Simulation summary

r²SCAN+rVV10 predicts that cubic BaZrO$_{3}$(100) covered by orthorhombic Cu$_{3}$Sn(001) has a d$_{min}$ (film–substrate) of 2.17 angstrom and an interfacial dipole shift of 3.16 eV.
r²SCAN+rVV10 predicts that tetragonal ZnF$_{2}$(100) covered by hexagonal V$_{2}$AlC(0001), lattice match 2 has a d$_{min}$ (film–substrate) of 2.04 angstrom and an interfacial dipole shift of -0.959 eV.